## rock-salt magnesium monoxide, v$_{\mathrm{O}}$–Ti$_{\mathrm{Mg}}$ pair, charge -1, spin 3/2, about C4v symmetry, nucleus: Ti with 5 O at 2.23 to 2.36 Å, part of the defect and with the most spin
DD-PBE0 on HSE06 geometries results
remark: not checked against measurements
⁴⁷Ti QCC: 17.7 MHz

## tetragonal strontium titanium oxide, Tc$_{\mathrm{Ti}}$, charge +1, spin 1, about C1 symmetry, nucleus: Ti with 6 O at 1.89 to 2.01 Å, 3.91 Å from the atom with the most spin
HSE results
remark: not checked against measurements; some of the distortion may be the host's own
⁴⁷Ti QCC: -4.20 MHz
η$_{Q}$: 0.26

## rutile titanium(IV) oxide (P4$_{2}$/mnm, no. 136), Mn$_{\mathrm{Ti}}$, charge 0, spin 3/2, about D2h symmetry, nucleus: Ti with 6 O at 1.92 to 2.00 Å, 3.56 Å from the atom with the most spin, mean of 4 alike
r2SCAN on HSE06 geometries results
remark: not checked against measurements
⁴⁷Ti QCC: -20.2 MHz